Computed values

compound, space group, theory, CBM effective mass [m_e]
ZnMg2S2Se, Cmc2_1, PBEsol, 0.20